First-principles data

Formula & System & Theory & Remark & Result \\
\hline
gaseous IrCp(C2Me2)(CO) & name: (2-butyne)(carbonyl)(cyclopentadienyl)iridium & G0W0@ωB97X-D3(BJ)//ωB97X-D3(BJ) & not checked against measurements & binding energy of occupied level 25 (counted from the highest, with levels of like energy grouped) 24.7 eV; binding energy of occupied level 26 (counted from the highest, with levels of like energy grouped) 27.3 eV; binding energy of occupied level 27 (counted from the highest, with levels of like energy grouped) 33.3 eV \\
gaseous Cu(nacnac)(OH2) & name: aqua(N,N'-dimethyl-2,4-pentanediiminato)copper & G0W0@ωB97X-D3(BJ)//ωB97X-D3(BJ) & not checked against measurements & binding energy of occupied level 25 (counted from the highest, with levels of like energy grouped) 21.8 eV; binding energy of occupied level 26 (counted from the highest, with levels of like energy grouped) 23.1 eV; binding energy of occupied level 27 (counted from the highest, with levels of like energy grouped) 23.6 eV; binding energy of occupied level 28 (counted from the highest, with levels of like energy grouped) 27.2 eV; binding energy of occupied level 29 (counted from the highest, with levels of like energy grouped) 33.5 eV \\
gaseous NiCl2(cod) & name: dichloro(1,5-cyclooctadiene)nickel & G0W0@ωB97X-D3(BJ)//ωB97X-D3(BJ) & not checked against measurements & binding energy of occupied level 25 (counted from the highest, with levels of like energy grouped) 14.1 eV; binding energy of occupied level 26 (counted from the highest, with levels of like energy grouped) 14.3 eV; binding energy of occupied level 27 (counted from the highest, with levels of like energy grouped) 14.5 eV; binding energy of occupied level 28 (counted from the highest, with levels of like energy grouped) 14.8 eV; binding energy of occupied level 29 (counted from the highest, with levels of like energy grouped) 15.0 eV; binding energy of occupied level 30 (counted from the highest, with levels of like energy grouped) 15.1 eV \\
gaseous W(NtBu)2(NMe2)2 & name: bis(tert-butylimido)bis(dimethylamido)tungsten (BTBMW) & G0W0@ωB97X-D3(BJ)//ωB97X-D3(BJ) & not checked against measurements & binding energy of occupied level 25 (counted from the highest, with levels of like energy grouped) 27.0 eV \\
gaseous Ru(PhEt)(dmbd) & name: (2,3-dimethylbutadiene)(ethylbenzene)ruthenium & G0W0@ωB97X-D3(BJ)//ωB97X-D3(BJ) & not checked against measurements & binding energy of occupied level 25 (counted from the highest, with levels of like energy grouped) 22.1 eV; binding energy of occupied level 26 (counted from the highest, with levels of like energy grouped) 23.3 eV; binding energy of occupied level 27 (counted from the highest, with levels of like energy grouped) 23.9 eV; binding energy of occupied level 28 (counted from the highest, with levels of like energy grouped) 25.1 eV; binding energy of occupied level 29 (counted from the highest, with levels of like energy grouped) 26.8 eV \\
gaseous guan & name: the neutral radical of the N,N'-diisopropyl-2-dimethylamidoguanidinato ligand & G0W0@ωB97X-D3(BJ)//ωB97X-D3(BJ) & not checked against measurements & binding energy of occupied level 25 (counted from the highest, with levels of like energy grouped) 22.3 eV; binding energy of occupied level 26 (counted from the highest, with levels of like energy grouped) 22.9 eV; binding energy of occupied level 27 (counted from the highest, with levels of like energy grouped) 23.7 eV; binding energy of occupied level 28 (counted from the highest, with levels of like energy grouped) 24.6 eV; binding energy of occupied level 29 (counted from the highest, with levels of like energy grouped) 26.9 eV; binding energy of occupied level 30 (counted from the highest, with levels of like energy grouped) 27.6 eV \\